Calculated properties

DFT (PBEsol) run on TaW2 (space group C2/m, No. 12), (001)-oriented surface, 18.2 Å film finished: work function φ = 3.9 eV
r2SCAN meta-GGA run on IrIn3 (space group Pnma, No. 62), (010)-oriented surface, 12.5 Å film finished: work function φ = 4.0 eV
MVS run on Ti2WRh (space group P4/mmm, No. 123), (110)-oriented surface, 8.7 Å film finished: work function φ = 4.5 eV
r2SCAN+rVV10 run on ZrPdIn2 (space group Cmcm, No. 63), (110)-oriented surface, 8.1 Å film finished: work function φ = 3.5 eV
r2SCAN+D3(BJ) run on Mg6InGa5 (space group C2/m), (010) surface, 12.9 Å film finished: work function φ = 3.8 eV
v2-sregTM run on MoReS3Se (space group P2/m, No. 10), 2D sheet, 2 layers finished: work function φ = 4.4 eV
HSE06 hybrid DFT run on Mn3Rh2Pt (space group P-3m1, No. 164), (10-10)-oriented surface, 7.4 Å film finished: work function φ = 4.2 eV
mTASK run on Mg5Y (space group R32), (10-10) surface, 9.6 Å film finished: work function φ = 2.9 eV
HSE06 hybrid DFT run on Ta2Pd (space group P4/nmm, No. 129), (001)-oriented surface, 9.3 Å film finished: work function φ = 4.4 eV
DFT (PBEsol) run on Sc3NiZn2 (space group Cmmm, No. 65), (010)-oriented surface, 13.7 Å film finished: work function φ = 4.0 eV
HSE06 hybrid DFT run on Hf2FeCu (space group Fm-3m, No. 225), (110)-oriented surface, 8.9 Å film finished: work function φ = 4.1 eV
r2SCAN meta-GGA run on Sc2Cu2In (space group P4/mbm), (101) surface, 12.3 Å film finished: work function φ = 3.3 eV
DFT-LDA run on Sc2Te (space group C2/m, No. 12), (100)-oriented surface, 22.5 Å film finished: work function φ = 3.7 eV
DFT-LDA run on TaGeSb (space group P4/nmm, No. 129), (100)-oriented surface, 9.3 Å film finished: work function φ = 4.7 eV
HSE06 hybrid DFT run on RuNiCu2 (space group R3m, No. 160), (11-20)-oriented surface, 6.4 Å film (remark: doubtful: the cells may be in different spin or electronic states, so their differences needn't come from the stated change) finished: work function φ = 4.4 eV
r2SCAN meta-GGA run on CaLa2Zn (space group P4mm), (110) surface, 10.3 Å film finished: work function φ = 2.8 eV
HISS run on NiAl5 (space group P4/mmm, No. 123), (110)-oriented surface, 5.9 Å film finished: work function φ = 4.6 eV
HSE06 hybrid DFT run on V5W4Cr (space group P4/mmm), (101) surface, 11.8 Å film finished: work function φ = 4.0 eV
HISS run on NiGeP3 (space group Cc, No. 9), (010)-oriented surface, 15.8 Å film finished: work function φ = 4.7 eV
HSE06 hybrid DFT run on YScIrNi (space group F-43m), (110) surface, 6.9 Å film finished: work function φ = 3.5 eV
r2SCAN meta-GGA run on Mg3Sc3Pd2Au, thin (10-10)-oriented layer, about 12 Å thick (on the ordered crystal's own axes) finished: work function φ = 3.5 eV
r2SCAN+D3(BJ) run on MoVS3Se (space group Pm, No. 6), 2D sheet, 2 layers (remark: doubtful) finished: work function φ = 5.8 eV
DFT (PBEsol) run on Ni3Au2CuSn6 (space group P-31m, No. 162), (11-20)-oriented surface, 7.0 Å film finished: work function φ = 4.2 eV
r2SCAN meta-GGA run on InAlPSb (space group P21/m, No. 11), (010)-oriented surface, 9.9 Å film finished: work function φ = 4.5 eV